Computed values

r2SCAN predicts that Mo3Pt2N in P4132 has a magnetic moment per atom of 0.00 μ_B/atom.

r2SCAN+D4 gives In2Se5 in P212121 an atomic volume of 29.0 Å³ per atom.

PBEsol gives Ti8SnO in C2221 a shear elastic modulus of 51 GPa and a Young's modulus of 136 GPa.

HSE06 predicts that Sr2OSe in Pmmn has a calculated energy band gap of 3.21 eV.

r2SCAN predicts that ThAl4 in P6/mmm has an atomic volume of 23.4 Å³ per atom.

r2SCAN predicts that the (103) surface of BaPdPtTlIn in P4/nmm has a γ_surf of 0.73 J/m^2.

PET-MAD corrected by r2SCAN+rVV10, by classical dynamics gives silver(I) telluride in I4132 (element: Ag, temperature: 600, vacancies: 0) a logarithm of the silver tracer diffusion coefficient D* (or its upper limit) in the pristine crystal at 600 K of -4.72 log₁₀ of cm²/s, a log₁₀ σ_Ag (ionic, 600 K, perfect crystal, MD with DFT-corrected potential, value or upper limit) of 0.46 S/cm and an Arrhenius activation energy of silver diffusivity in the pristine bulk crystal from MD simulations using a DFT-corrected machine-learning potential of 0.13 eV.

a learned potential, on slabs that it relaxed and DFT didn't gives BaLa2W6Si6C3 in P4/mmm a weighted surface energy ⟨γ⟩ from the Wulff construction (slabs optimised with an ML potential, not with DFT) of 1.73 J/m^2, a Wulff area fraction of the main facet family from slabs relaxed with a machine-learning potential but not with DFT of 35 %, a Wulff shape flatness (MLIP-relaxed slabs, no DFT relaxation) of 1.56, a Wulff shape elongation (MLIP-relaxed slabs, no DFT relaxation) of 1 and a sphericity Ψ of the Wulff construction from slabs optimized with a machine-learned interatomic potential and not with DFT of 0.91.

HSE06 predicts that InGaZrSn4O13 in C2/m has a calculated energy band gap of 3.35 eV.

r2SCAN+rVV10 predicts that Al2VTe4 in Cmmm has a magnetic moment per atom of 0.00 μ_B/atom.

r2SCAN gives Na2BiCu4O8 in P21/m a crystallographic density D_x of 5.69 g/cm³, a cohesive energy per atom of 3.84 eV per atom and a density of states at the Fermi level of 0.168 per eV per atom.

r2SCAN gives GeSiS3 in P21/c a crystallographic density D_x of 2.56 g/cm³, an E_compound − E_competing phases of 53 meV/atom and a cohesive energy per atom of 4.01 eV per atom.